LDA predicts that Zn4Mg4S3O2SeTe2 (Pmm2, No. 25) has a calculated band gap of 0.00 eV. r2SCAN predicts that Ga substituting for Al in TiMo2Al (F-43m) (1 in 16) has a substitution energy of 0.10 eV. r2SCAN predicts that neutral carbon in an interstitial position in V5P3 (P63/mcm, No. 193) (32-site supercell, μ_P at the P-rich limit) has a formation energy of -1.29 eV. r2SCAN+D3(BJ) predicts that a two-dimensional structure of Ni2SeS3 (P-3m1, No. 164) (1L) has a mean distance to the nearest neighbour of 2.262 Å, a height between the outermost atoms of 2.732 Å and a lattice constant a of 6.679 Å. optB88-vdW gives SrLa2RuO6 (R-3) a calculated gap between filled and empty levels of 0.186 eV. HSE06 predicts that TaZr2Ge2(100) (P4/mbm, No. 127) (10.4 Å thick) has a work function of 3.78 eV. r2SCAN+rVV10 gives Pb substituting for As (site 2 of 2) in Cs2As3 (Fmmm) (1 in 18) (remark: doubtful: it includes the strain energy of another functional's geometry) a substitution energy of 0.84 eV. LDA gives Cu3GeO4(110) (Pmn21, No. 31) (8.3 Å thick) a net magnetic moment of 0.00 μB/atom.